DFT results

At the r²SCAN+rVV10 level, the (110) SnS2 surface (Imma) shows a surface energy of 0.25 J/m². According to DFT (r2SCAN), Be31ZnC16 (I-43m) has a net moment of 0.00 μB per atom.